DFT results

* potassium fluoride (KF) in Fm-3m, (001) facet, film thickness 5.4 Å: PBE0@PBE IP 8.13 eV [experiment: KF (Fm-3m): ionisation energy 10.44 eV (photoelectric threshold)]
* Ga2AlAsSb2, (010) film, about 9 Å thick ({100} on the underlying tetragonal axes): DFT-LDA IP 4.78 eV
* wurtzite tin carbide in P63mc, (11-20) facet, 7.1 Å film with H-terminated surfaces: DFT-LDA IP 4.92 eV
* boron phosphide (BP) in P63/mmc, two-dimensional structure, 1-layer: vdW-DF-cx IP 5.17 eV
* InGa4P5 in Cm, (010) surface, 7.8 Å film: HSE06@PBE IP 5.75 eV
* Mo2S3Se in Pm, two-dimensional structure, 1-layer: LDA+SOC (remark: doubtful) IP 5.75 eV
* zinc-blende HgSe in F-43m, (110) surface, 13.0 Å film: HSE06 hybrid DFT IP 5.78 eV [experiment: HgSe (F-43m): ionisation energy 5.8 eV (photoelectric threshold)]
* wurtzite MgO in P63mc, (11-20) surface, 6.6 Å film: revPBE+D3(BJ) IP 5.35 eV [experiment: MgO (Fm-3m): ionisation energy 9.1 eV (UPS)]
* ZrTiSn2S8 in P2, two-dimensional structure, 2 layers thick: PBE+D3(BJ) IP 6.58 eV
* In2AlP3 in P3m1, (11-20) surface, 6.1 Å film: HSE06@PBE IP 5.83 eV
* InAlP2 in Cm, (010) facet, film thickness 6.0 Å: PBE+D3(BJ) IP 5.63 eV
* alpha-lithium gallate, (11-20) facet, film thickness 7.3 Å: WC IP 5.85 eV